[r2SCAN+rVV10] GaCl3 adsorbed on bare W(110), coverage 0.88 per nm², reacted: split into GaCl (on W) and 2 × Cl (on W), 2 Ga-Cl bonds opened (remark: this method missed its lab check; counts from the monomer, though the vapour can be largely dimers; other products may be lower): reactive adsorption energy E_ads vs. gas-phase adsorbate (more negative = stronger binding) = -4.94 eV
[RPBE-D3//r2SCAN+rVV10] BCl3 adsorbed on bare bixbyite In2O3(111), coverage 0.56 per nm², reacted: split into BCl2 (on O) and Cl (on In), 1 B-Cl bond opened (remark: not checked against measurements; other products may be lower): reactive adsorption energy E_ads vs. gas-phase adsorbate (more negative = stronger binding) = -2.76 eV
[RPBE-D3//r2SCAN+rVV10] CO2 adsorbed on hydroxylated monoclinic HfO2(-111), with 2.3 terminal OH and 2.3 bridging OH per nm², coverage 0.76 per nm², reacted: CHO3 (with OH from the surface, on Hf) (remark: not checked against measurements; other products may be lower): reactive adsorption energy E_ads vs. gas-phase adsorbate (more negative = stronger binding) = -0.63 eV
[ωB97M-V//r2SCAN+rVV10] atomic H adsorbed on amorphous SiO2 with 2.1 OSiMe3 and 2.1 OH per nm², coverage 0.69 per nm², reacted: CH4 (with CH3 from the surface, unbound) (remark: not checked against measurements; one small patch, and a learned potential made the glass; the surface is metastable, as it has a lower form; other products may be lower): reactive adsorption energy E_ads vs. gas-phase adsorbate (more negative = stronger binding) = -0.70 eV
[rev-vdW-DF2//r2SCAN+rVV10] O2 adsorbed on amorphous Si3N4 with 4.3 NH2 and 4.3 NH per nm², coverage 0.86 per nm², reacted: split into O (on N) and O (on Si), 1 O-O bond opened (remark: not checked against measurements; one small patch, and a learned potential made the glass; the surface is metastable, as it has a lower form; other products may be lower): reactive adsorption energy E_ads vs. gas-phase adsorbate (more negative = stronger binding) = -0.53 eV
[HSE06-D3//r2SCAN+rVV10] HfCl4 adsorbed on bare rutile-phase TiO2(110), coverage 0.87 per nm², reacted: split into HfCl3 (on O and Ti) and Cl (on Ti), 1 Hf-Cl bond opened (remark: not checked against measurements; depends on the slab's thickness; other products may be lower): reactive adsorption energy E_ads vs. gas-phase adsorbate (more negative = stronger binding) = -3.48 eV
[rev-vdW-DF2] AlMe2(OiPr) adsorbed on bare Ta(110), coverage 0.81 per nm², reacted: split into AlC5H12O (on Ta) and H (on Ta), 1 C-H bond opened (remark: the same calculation in r2SCAN+rVV10 missed its lab check; counts from the monomer, though the vapour can be largely dimers; other products may be lower): reactive adsorption energy E_ads vs. gas-phase adsorbate (more negative = stronger binding) = -3.80 eV
[vdW-DF2] SbI3 on an otherwise clean Cu(111) surface, coverage 1.14 per nm², reacted: split into Sb (on Cu) and 3 × I (on Cu), 3 I-Sb bonds opened (remark: the same calculation in r2SCAN+rVV10 missed its lab check): reactive adsorption energy E_ads vs. gas-phase adsorbate (more negative = stronger binding) = -2.79 eV